Computed values

formula, case, functional, remark, nuclear quadrupole coupling constant C_Q of ¹⁷O [MHz]
low-density a-InGaZnO4 (ρ = 5.53 g/cm³), "O atom (bonded to 4 In; 3.57 Å from the defect) at an O vacancy holding one H (charge -1; as H on metal; the missing O was bonded to 1 In and 2 Zn; nearest metals Zn at 1.2 Å, In at 1.9 Å, Zn at 2.1 Å, Ga at 3.1 Å and Zn at 3.7 Å)", HSE06 on r2SCAN geometries, "such values missed their lab check; a learned potential made the glass; metals trap two of the electrons, and in HSE06 such forms are almost never as stable as charge +1; includes a lasting rearrangement of the glass", -3.52